DFT results

BaB2GeO6 in R-3, +1.5% uniaxial strain along [0001] by r2SCAN meta-GGA → min. optical phonon freq. at Γ (imag. as negative) 101.9 cm^-1, ε_∞ (isotropic average) 3.088, n_avg (long-wavelength limit, mean over directions) 1.757, extraordinary minus ordinary refractive index -0.084